First-principles data

Calculations on monoclinic K2ThCu2S4 (C2/m, monoclinic) (+1.5% biaxial strain parallel to (100)) with r²SCAN (remark: without LO-TO splitting) yield a highest phonon wavenumber at q = 0 (without LO–TO splitting) of 310 cm^-1.
With r²SCAN, we obtain for monoclinic In5P2As3 (Cm, monoclinic) (at 1.5 gigapascals) (remark: without LO-TO splitting) a highest phonon wavenumber at q = 0 (without LO–TO splitting) of 329 cm^-1.